Simulation summary

cubic HfMoTc2 in No. 225 | r2SCAN | work of adhesion on sapphire(0001) (r2SCAN): 1.45 J/m2 | γ_int with α-Al₂O₃(0001) (r2SCAN): 3.24 J/m2 | wetting ratio Wa/Wc on α-Al₂O₃(0001) from the r2SCAN meta-GGA: 0.26
La2Ni16Ga in R3m | r2SCAN | work of adhesion on sapphire(0001) (r2SCAN): 1.78 J/m2 | wetting ratio Wa/Wc on α-Al₂O₃(0001) from the r2SCAN meta-GGA: 0.47